Computed values

Crystal  Symmetry  Theory  Remark  Mixing enthalpy with respect to F-43m MgSe and F-43m BeSe [meV/atom]
MgBeSe₂  P-4m2  DFT (LDA)  doubtful: the cell and its end members may not have kept one structure  71.78